Calculated properties

HO2/hydroxylated α-Al2O3(0001), bridging OH density 15.3 nm⁻² (coverage 0.73 per nm², intact) was studied in ωB97M-V//r²SCAN+rVV10 (remark: not checked against measurements), where its adsorption energy, negative when adsorption is favourable equals -0.88 eV.

CoCp2 adsorbed on hydroxylated hexagonal La2O3(0001), with 10.0 OH per nm² (coverage 0.83 per nm², intact) was studied in ωB97M-V//r²SCAN+rVV10 (remark: not checked against measurements; one of several forms of this termination; the surface is metastable, as it has a lower form), where its adsorption energy, negative when adsorption is favourable equals -0.80 eV.

H2 adsorbed on Al-terminated theta-CuAl2(001) was studied in rev-vdW-DF2 (remark: this method missed its lab check), where its surface binding energy of the adsorbate, Eb (negative if bound) equals -0.05 eV.

Within ωB97M-V//r²SCAN+rVV10, benzene adsorbed on fluorinated monoclinic HfO2(-111), with 18.3 F per nm² (coverage 0.76 per nm², intact) (remark: not checked against measurements; the surface is metastable, as it has a lower form) is found to have an adsorption energy, negative when adsorption is favourable of -0.61 eV.

HCl on a GaN(10-10) slab terminated by one NH2 per top Ga atom and one H per top N atom (coverage 1.01 per nm², intact) was studied in ωB97M-V//r²SCAN+rVV10 (remark: not checked against measurements; at best metastable, as a reacted form is lower in r2SCAN+rVV10), where its adsorption energy, negative when adsorption is favourable equals -0.20 eV.

Si3H8 adsorbed on Ru/Si-terminated CsCl-type RuSi(110) precovered with 1.2 dmbd per nm² (1.7 nm² cell, dmbd: 2,3-dimethylbutadiene) was studied in RPBE//rev-vdW-DF2 (remark: the same calculation in rev-vdW-DF2 missed its lab check on clean surfaces; an adsorbate has partly split; it may split as it lands), where its surface binding energy of the adsorbate, Eb (negative if bound) equals -2.04 eV.

Within HSE06-D3//r²SCAN+rVV10, Ti(NMe2)4 adsorbed on Si(100)-(2×1), with one H on each dimer atom (coverage 0.85 per nm², intact) (remark: not checked against measurements) is found to have an adsorption energy, negative when adsorption is favourable of -0.76 eV.

TMCS adsorbed on a bare In0.5Ga0.5As(110) surface (coverage 0.69 per nm², intact) was studied in ωB97M-V//r²SCAN+rVV10 (remark: the same calculation in r2SCAN+rVV10 missed its lab check; the alloy is an ordered stand-in), where its adsorption energy, negative when adsorption is favourable equals -0.77 eV.